{"compound": "Zn3Ni2Pd2", "space_group": "R-3m", "method": "MACE-MPA-0 (machine-learned potential)", "heat of formation [eV per atom]": -0.31}
{"compound": "La2CuAl6Si4", "space_group": "R-3m", "system": "(10-11) surface, 7.2 Å film", "method": "DFT (PBEsol)", "work function Φ [eV]": 3.56}
{"compound": "1T-VBr2", "system": "sheet, 1 layer", "method": "rVV10", "remark": "not the ground state", "cleaving energy [J m⁻²]": 0.29}
{"compound": "RuSn", "space_group": "Pm-3m", "system": "neutral Ru vacancy, 32-atom cell, Sn-rich", "method": "DFT (PBEsol)", "E_f [eV]": 0.14}
{"compound": "In4Ag4Se5S3", "space_group": "P1", "method": "MACE-MPA-0 (machine-learned potential)", "volume [Å³ per atom]": 27.8}
{"compound": "Al6Ag(11-20) slab", "space_group": "R-3m", "system": "7.2 Å film", "method": "hybrid DFT (HSE06)", "remark": "doubtful: it includes the strain energy of another functional's geometry", "surface energy [J m⁻²]": 0.97}
{"compound": "Hf4S4Se3Te", "space_group": "P3m1", "system": "As substituting for S (AsS) (site 1 of 4), 1 in 12", "method": "rev-vdW-DF2", "electronic DOS in a window of about ±0.4 eV centered on the Fermi energy [states/eV per atom]": 0.224}
{"compound": "Hf5YN6", "space_group": "C2/m", "system": "neutral Hf vacancy (VHf) (site 1 of 3), 36-atom cell", "method": "r2SCAN+SOC", "electronic DOS in a window of about ±0.4 eV centered on the Fermi energy [states/eV per atom]": 0.206}